Simulation summary

crystal	space group	functional	remark	enthalpy of mixing ΔH_mix from the Cm end members Sn3Ge3Se4Te2 and Sn3Ge3S4Te2 [meV atom⁻¹]
monoclinic Ge3 S3 Se1 Sn3 Te2	Cm	r²SCAN50	doubtful: it includes the strain energy of another functional's geometry	-0.159